Simulation summary

r2SCAN+rVV10 predicts that LuCdAsSe (P6₃mc) has a mass per unit volume of 7.21 g cm⁻³, an energy relative to competing phases of 33 meV per atom and a cohesive energy per atom of 4.11 eV per atom. r2SCAN predicts that the (0 1 -1) surface plane of ThZr₂O₆ (P-1) has a surface formation energy of 1.01 J/m2. a fit to the RPA's screening (on r2SCAN's bands) gives Li₆Be₂O₅ (P-1) a range-separation parameter μ of 1.36 Å⁻¹. HSE06 predicts that CdAl₄P₄Se (R3m) has a computed bandgap energy of 2.26 eV. r2SCAN+rVV10 gives TiSnF₈ (Cmmm) a mass per unit volume of 4.35 g cm⁻³, an energy relative to competing phases of 24 meV per atom and a cohesive energy per atom of 4.69 eV per atom. r2SCAN predicts that NdYGe2 (Pmn21) has a volume of 23.9 Å³ per atom. r2SCAN predicts that Ba₂Pd₆Si (P-3m1) has a total magnetic moment per atom of 0.00 μ_B/atom. r2SCAN predicts that V3FePt2 (P4/mmm) has a B0 of 194 GPa. a learned potential, on a structure that the potential relaxed and DFT didn't gives KBaHfWO₆ (F-43m) a MLIP-relaxed volume (no DFT relaxation) of 13.25 Å³ per atom, a MLFF formation energy E_form of the MLFF-optimised structure without DFT re-optimisation of -2.989 eV per atom and a MLIP energy above competing phases (MLIP-relaxed structure, no DFT relaxation) of 45 meV per atom. r2SCAN+rVV10 gives Li₁₀Ca₂Te₃Se₄ (P-3m1) a mass per unit volume of 3.44 g cm⁻³, an energy relative to competing phases of 23 meV per atom and a cohesive energy per atom of 3.53 eV per atom. r2SCAN gives Bi₁₄SnTcAs₈S₁₂ (Pm) a ΔHf of -0.18 eV per atom. the study of adsorption in HSE06 (starting from r2SCAN's structures) predicts that the (0 1 0) surface plane of NiPd₂Hg₂Al₂ (Cmmm) has an O adsorption energy (HSE06) of 2.61 eV. r2SCAN+U gives Al₃VO₆ (Pna2₁) a maximum on-site magnetic moment of 1.44 μ_B, a Js of 0.00 T and an energy by which FM order is favored over the best competing order of -79 meV per magnetic atom. r2SCAN gives Lu₂Hf₃ (Cmme) (remark: the magnetic order is undecided) a maximum on-site magnetic moment of 0.07 μ_B, a Js of 0.03 T, a spin polarization ratio at the Fermi energy (absolute value) of 4 % and an energy by which FM order is favored over the best competing order of 2 meV per magnetic atom. r2SCAN+rVV10 gives CuAsSe2 (Pca21) a total magnetic moment per atom of 0.00 μ_B/atom. r2SCAN gives the (0001) surface of Mg2HfB3 (P-3m1) an E_vac − EF of 4.03 eV. r2SCAN+U gives LiLa₂FeO₆ (Pmna) a maximum on-site magnetic moment of 3.16 μ_B, a Js of 0.00 T, a spin polarization ratio at the Fermi energy (absolute value) of 0.00 % and an energy by which FM order is favored over the best competing order of -12 meV per magnetic atom. r2SCAN+rVV10 predicts that CsScTe2 (P63/mmc) has a volume of 35.5 Å³ per atom. r2SCAN predicts that Zr4V4Ge3Si (Cmcm) has a maximum on-site magnetic moment of 1.15 μ_B, a Js of 0.00 T, a spin polarization ratio at the Fermi energy (absolute value) of 0.00 % and an energy by which FM order is favored over the best competing order of -36 meV per magnetic atom. r2SCAN+rVV10 gives Hf₃AgTe (Cmcm) a total magnetic moment per atom of 0.00 μ_B/atom. r2SCAN predicts that CuMg₂InS₄ (I-42m) has a B0 of 66 GPa. r2SCAN predicts that the (2 0 1) surface plane of Nb₅WOs₂ (P-4m2) has a surface formation energy of 3.00 J/m2. r2SCAN predicts that Ta₆SnTe (Cmcm) has a ΔHf of -0.02 eV per atom. r2SCAN+rVV10 predicts that MgIrAl₂ (P4/mmm) has a B0 of 108 GPa.